DFT results

tetragonal ditantalum silicide (Ta2Si) in I4/mcm by DFT (r2SCAN) → magnetic moment per atom 0.00 μB/atom
tetragonal indium antimonate (InSbO4) in I4_1md by DFT (r2SCAN) → magnetic moment per atom 0.00 μB/atom
orthorhombic Cd2In3Sn3O12 in I2_12_12_1 by DFT (r2SCAN) → magnetic moment per atom 0.00 μB/atom
tetragonal La2O2Br in I4/mmm by r2SCAN+rVV10 (remark: the magnetic order is undecided) → magnetic moment per atom 0.20 μB/atom